K3NaCu2As2 (Pm), Pb substitutional on Na, sublattice concentration 1/4
functional: LDA
remark: doubtful: it includes the strain energy of another functional's geometry
substitution energy E_sub: 1.15 eV

Mg2HgZn2Se5 (I-4m2)
functional: GGA-PBEsol
K0: 55 GPa

(101)-oriented BaCaPb surface (P4/nmm), 8.9 Å thick film
functional: SevenNet-0 (machine-learned potential)
surface formation energy: 0.51 J m-2

ZrTi3PdAu (I4/mmm)
functional: r²SCAN
density: 8.488 g/cm^3
average nearest-neighbor distance: 2.821 Å
lattice parameter along the a axis: 4.446 Å
unit cell dimension c: 21.31 Å
mean Zr–neighbor distance (13 nearest neighbors): 2.994 Å
mean Ti–neighbor distance (13 nearest neighbors): 2.993 Å

MgNiSi3 (I4mm), neutral vacant Si site (5-fold site), pure-element reservoirs, 25-atom supercell
functional: MACE-MPA-0 (machine-learned potential)
defect formation energy: 0.97 eV

Cs2Li4AsSb (Pmm2), Zn substitutional on Li (next to 1 As, 3 Li and 2 Sb), sublattice concentration 1/16
functional: GGA-PBEsol
remark: doubtful
total spin magnetic moment of the cell: 0.249 μ_B
largest atomic spin magnetic moment: 0.019 μ_B

(100)-oriented RbCl2 surface (I4/mmm), 11.2 Å thick film
functional: HSE06
average nearest-neighbor distance: 2.669 Å
height difference between the highest and lowest nuclei in the film: 8.907 Å
closest atom–atom distance: 2.047 Å

(11-20)-oriented KBS2 surface (R-3c), 7.8 Å thick film
functional: PET-OMat-S+D3(BJ) (machine-learned potential)
surface formation energy: 0.35 J m-2